## ZrCl (R-3m), (0001) surface, sites: 1
RPA, on RPBE's structures results
OOH adsorption energy (RPA): 4.71 eV

## orthorhombic Ag2GeTe2Se(010) slab (Imm2), sites: 1
RPA, on RPBE's structures results
remark: relaxed again to a volume 10% larger than its try's
OOH adsorption energy (RPA): 4.24 eV